r²SCAN run on the Os-rich antiphase boundary on (1 0 0) with displacement vector 1/2[1 -1 1] in CsCl-type OsAl (remark: not checked against measurements) finished: E_APB with the Al chemical potential fixed at its elemental value = 1.964 J m⁻²
RPBE run on a fault with a vector of about [0.25 -0.5 0.25], which began as the Al-rich antiphase boundary on (1 0 1) with displacement vector 1/2[1 -1 0] in L12 Al3Lu (remark: not checked against measurements; it slid to another displacement vector as it relaxed) finished: E_APB with the Al chemical potential fixed at its elemental value = 0.253 J m⁻²
r²SCAN run on ~[0.61 -0.59 0.55] fault (initially a 1/2[1 -1 1](2 3 1) APB) in RuAl (CsCl structure) (remark: not checked against measurements; it slid to another displacement vector as it relaxed) finished: interfacial energy of the antiphase boundary = 0.856 J m⁻²
GGA-PBEsol run on Al-rich antiphase boundary on (1 0 0) with displacement vector 1/2[1 -1 0] in L12 Al3Sc (remark: not checked against measurements) finished: E_APB with the Al chemical potential fixed at its elemental value = 0.344 J m⁻²